a-InGaZnO₄ (cooling rate 3 K/ps), O atom (bonded to 3 In and 1 Zn; 2.76 Å from the defect) at an O vacancy with one H 2.2 Å away (charge -1; as H on metal; the missing O was bonded to 2 Ga and 1 Zn; the metals nearest to the vacant site are Ga at 1.6 Å, Ga at 1.6 Å, Zn at 2.1 Å, Ga at 3.2 Å and Zn at 3.4 Å) by LAK on r2SCAN geometries (remark: such values missed their lab check; a learned potential made the glass; metals trap two of the electrons, and in HSE06 such forms are almost never as stable as charge +1) => C_Q(¹⁷O) -1.47 MHz
amorphous Al₂O₃ surface at a coverage of 7.2 OH per nm², N atom (bonded to 2 H and C, and to Al of the surface; donating an H bond to O) of intact adsorbed (3-aminopropyl)triethoxysilane, at a coverage of 0.45/nm² by HSE06 ΔSCF on r2SCAN+rVV10 geometries (remark: not checked against measurements; one small patch, and a learned potential made the glass; the surface is metastable, as it has a lower form) => core-level N 1s binding-energy shift (relative to N bonded to 2 H and C in gaseous APTES) 0.73 eV
gaseous AsF2Cl, name: chlorodifluoroarsine by binary-encounter-Bethe (BEB) theory on Hartree-Fock orbitals with an ωB97M-V threshold (remark: this method missed its lab check) => maximum total EI cross section 7.51 Å²
tetragonal SrTiO₃ [I4/mcm, No. 140], Mn substitutional on Ti, charge 0, spin 3/2, about C1 symmetry, nucleus: Mn with 6 O at 1.86 to 1.96 Å, part of the defect and with the most spin by DD-PBE0 on HSE06 geometries (remark: transition-metal guests' couplings missed their lab check; some of the distortion may be the host's own; its structure isn't quite that of the measured centre; the orbital term is left out, and may be large) => A_iso(⁵⁵Mn) -125 MHz, dipolar part T of the ⁵⁵Mn hyperfine interaction (A∥ = a_iso + 2T) 0.87 MHz